Simulation summary

Ca$_{2}$CuO$_{8}$Rh$_{3}$ (No. 8)
functional: PBEsol+U
maximum squared thickness-shear coupling factor: 19.9 %
maximum e$_{31}$,f: 1.80 C/m2
largest energy harvesting figure of merit e$_{31}$,f²/ε: 15.8 GPa

Sm3CuSnS7 (P63)
functional: DFT (r2SCAN)
maximum squared thickness-shear coupling factor: 14.7 %
maximum e$_{31}$,f: 1.08 C/m2
largest energy harvesting figure of merit e$_{31}$,f²/ε: 7.6 GPa

ordered Mg$_{0.5}$Zn$_{0.5}$Te (No. 26)
functional: r2SCAN+rVV10 and r2SCAN
maximum squared thickness-shear coupling factor: 0.6 %
maximum e$_{31}$,f: 0.13 C/m2
largest energy harvesting figure of merit e$_{31}$,f²/ε: 0.2 GPa

Be$_{2}$K$_{2}$O$_{15}$Si$_{6}$ (No. 36)
functional: DFT (r2SCAN)
maximum squared thickness-shear coupling factor: 2.4 %
maximum e$_{31}$,f: 0.30 C/m2
largest energy harvesting figure of merit e$_{31}$,f²/ε: 1.8 GPa

vanadium dioxide fluoride (VO$_{2}$F) (No. 9)
functional: DFT (r2SCAN)
maximum squared thickness-shear coupling factor: 41.4 %
maximum e$_{31}$,f: 2.36 C/m2
largest energy harvesting figure of merit e$_{31}$,f²/ε: 22.7 GPa

O$_{2}$SSr$_{2}$TeZn$_{2}$ (No. 156)
functional: DFT (r2SCAN)
maximum squared thickness-shear coupling factor: 4.9 %
maximum e$_{31}$,f: 0.47 C/m2
largest energy harvesting figure of merit e$_{31}$,f²/ε: 2.3 GPa

AgGaS$_{5}$Zn$_{3}$ (No. 1)
functional: DFT (r2SCAN)
maximum squared thickness-shear coupling factor: 0.9 %
maximum e$_{31}$,f: 0.22 C/m2
largest energy harvesting figure of merit e$_{31}$,f²/ε: 0.6 GPa

InS$_{6}$ScY$_{2}$ (No. 146)
functional: DFT (r2SCAN)
maximum squared thickness-shear coupling factor: 1.1 %
maximum e$_{31}$,f: 0.22 C/m2
largest energy harvesting figure of merit e$_{31}$,f²/ε: 0.3 GPa